Computed values

MACE-MPA-0 (machine-learned potential) gives beta1-Ni3Si (applied [110]–[001] shear of +4.5%) a lowest Γ-point phonon frequency excluding acoustic modes (imaginary reported as negative) of 156.2 cm-1.